Calculated properties

r2SCAN run on wurtzite AsIn(10-10) surface (P6_3mc, no. 186), 3.7 Å thick film finished: ionization energy = 5.27 eV; vs lab value: AsIn (F-43m): ionisation energy 5.42 eV